DFT results

DFT (r2SCAN) gives Si on Ti's site in TiB2 (P6/mmm) a partial charge on silicon from Bader analysis of 1.48 e, a Si magnetic moment of 0.0 Bohr magnetons, a relaxation volume of -2.2 Å³, a shortest Si-B interatomic distance of 2.37 Å and a shortest Si-Ti interatomic distance of 3.01 Å. DFT (r2SCAN) predicts that a Zn atom (bonded to 4 O at 1.90 to 2.10 Å) in a-InGaZnO4 at a low density of 4.75 g/cm³ (no defects, quench #2) (remark: such values missed their lab check; a learned potential made the glass) has a QCC C_Q for Zn-67 of 34.1 MHz and a η_Q of 0.89. r2SCAN+rVV10//rev-vdW-DF2 gives CH3C(O)2CHC(CH3)O adsorbed on the Cu(111) surface (remark: the same calculation in rev-vdW-DF2 missed its lab check) a formation energy taking CH4(g), H2O(g) and H2(g) as reference states of 6.05 eV. HSE06-D3(BJ)//r2SCAN+rVV10 predicts that the reaction CH3* + H* → CH2* + H2(g) (elimination from an adsorbed fragment; the group's H leaves with the other site's H) at an atom of a step's edge and the lower terrace's nearest (C-CH3 and Si-H) on otherwise H-terminated 4H-SiC(0001) with bilayer steps (periodic surface cell, 2.62 nm²) (remark: not checked against measurements) has a forward reaction barrier, E_a,fwd of 3.49 eV and a ΔE‡_rev (adsorbed products) of 1.41 eV. RPBE predicts that a single Nb adatom on the adsorbate-free Ti-terminated TiN(111) face (remark: the same calculation in r2SCAN+rVV10 missed its lab check on barriers; the program warned about an electronic state; the slab's magnetism may be an artefact) has an adatom migration barrier for hopping in the most favourable direction of 0.181 eV. harmonic transition-state theory on optB88-vdW//rev-vdW-DF2 predicts that BO* → B* + O* on Al/Co-terminated CoAl(110) (remark: the same calculation in rev-vdW-DF2 missed its lab check on barriers) has a log10 of the rate constant of the forward reaction in s⁻¹ at 200 °C of -2.9, a log10 of the rate constant of the forward reaction in s⁻¹ at 300 °C of -0.3, a log10 of the rate constant of the forward reaction in s⁻¹ at 400 °C of 1.5 and a log10 of the backward rate constant in site⁻¹ s⁻¹ at 300 °C and unit coverages of 5.9. HSE06-D3(BJ)//r2SCAN+rVV10 predicts that the reaction O-H* + HfCl4 → O-HfCl3* + HCl at a full inhibitor layer of trimethoxy(phenyl)silane (bound by SiPh(OMe)3 + H* → SiC8H11O2* + CH4O; 2.5 per nm²) on amorphous HfO2 with 6.7 OH per nm² (1.19 nm² cell) (remark: not checked against measurements; an unconfirmed saddle; one patch of a glass that a learned potential made; other bonds change too) has a transition-state energy relative to the separated reactants of 0.30 eV, an energy barrier with respect to the adsorbed state of 1.35 eV and an E_TS(inhibited) − E_TS(uninhibited), each at its best site of 2.07 eV. r2SCAN-D4//ωB97X-D3(BJ) predicts that the gas-phase dissociative ionization e⁻ + CHF2OCH3 → CHF2O⁺ (rearranged) + CH3 + 2 e⁻ (parent molecule: difluoromethyl methyl ether) has a 0 K thermochemical threshold energy of 10.97 eV. r2SCAN on r2SCAN+rVV10 geometries predicts that a (10-10) slab in vacuum with 6 cation layers cleaved from bulk wurtzite ZnO (space group P6_3mc) (2×1 slab, coverage of 3 H2O per 34 Å² on each face) (remark: the same calculation in r2SCAN+rVV10 missed its lab check) has a specific surface energy (mean of both faces, relative to the crystal and free H2O at 0 K) of -0.5 J m⁻² and an adsorption energy per H2O relative to the bare film (negative if favorable) of -1.137 eV. HSE06-D3(BJ)//r2SCAN+rVV10 predicts that the reaction Cl* + H* → HCl(g) (recombinative desorption; both atoms leave one Ge atom) with both atoms from the first of two neighbouring top atoms that aren't dimerised (GeH-Cl and GeH-H) on otherwise H-covered Ge(001)-2×1, strained by +1.5% in its plane (2.64 nm² cell) (remark: not checked against measurements) has an E_rxn to fully separated products of 1.53 eV, a surface reaction energy excluding product desorption of 1.26 eV and a desorption energy of the gaseous product of 0.27 eV. r2SCAN+rVV10 predicts that the reaction P-O + H2O → P-OH + H-O of one molecule with one P-O bond in borophosphosilicate glass with three B and two P to 14 Si (modelled as Si28B6P4O75) (at one 1.58 Å bond picked for a low transition state, with the attacked P bonded to 4 O, and the leaving O to 1 P and 1 Si at an angle of 131° to the bond) (remark: this method missed its lab check on reaction energies; the glass is a bond-switching model) has a Δ_rG at 25 °C and gas partial pressures of 1 bar each of -0.13 eV, a Δ_rG at 400 °C and gas partial pressures of 1 bar each of 0.48 eV and a Δ_rG at 900 °C and gas partial pressures of 1 bar each of 1.24 eV. scalar-relativistic r2SCAN predicts that an isolated system of one neutral magnesium atom and one neutral selenium atom (lowest-lying state found, rV(r)/(Z_1Z_2) in atomic units) (remark: not checked against measurements) has a φ(r = 0.2 Å) of 0.266, a φ(r = 0.25 Å) of 0.209, a φ(r = 0.3 Å) of 0.164, a φ(r = 0.35 Å) of 0.130, a φ(r = 0.4 Å) of 0.104 and a φ(r = 0.45 Å) of 0.0851. ωB97M(2)//PBE0-D3(BJ) gives the gas-phase reaction TiCp(NMe2)3 + HF → TiF(NMe2)3 + CpH (remark: not checked against measurements) a ΔH(298 K) of reaction of -41.3 kJ/mol. RPBE ΔSCF on r2SCAN+rVV10 geometries gives an I atom (bonded to 3 Ir of the surface) of reacted SiH2I2 (split into HISi (on Ir and O), OH (with O from the slab, with no bond to the surface) and I (on Ir)) on Ir(111) with a quarter monolayer of O adsorbed at fcc hollows in a (2×2) pattern (coverage = 0.98/nm2) (remark: its lab check passed, but had no case like this; other products may be lower) an I 3d5/2 core-level binding energy (CLBE, Fermi-level reference, aligned to one measured peak) of 619.47 eV. DFT (r2SCAN) gives a Ge dangling bond with two Ge back bonds and one O back bond near the Ge(001)/SiO2 interface after Cl addition (0.6 Å from interface 1 on the Ge side) (remark: one site in one model; the site was built around H, so may be tight; a lower structure may be missing; not checked against measurements) a passivation reaction energy ΔE_r (products minus reactants, Cl2 molecules as the atom reservoir, E_F at mid-gap of Ge) of -1.23 eV and a passivation reaction energy ΔE_r (products minus reactants, HCl source, 1/2 H2 by-product, E_F at mid-gap of Ge) of -0.26 eV. DFT (r2SCAN) gives an In dangling bond (backed by two P and one O) with added H near the interface of Al2O3 on In-terminated InP(001) (interface 1 (cation-terminated upper (001) face of InP under Al2O3), 0.4 Å into InP) (remark: one site in one model; includes a wider rearrangement of the stack; a lower structure may be missing; not checked against measurements) an E_bind(H) (relative to the isolated atom, ε_F at the VBM of InP, positive if exothermic) of 1.83 eV and a H binding energy E_b (free-atom reference, positive if bound, E_F at InP midgap) of 2.33 eV.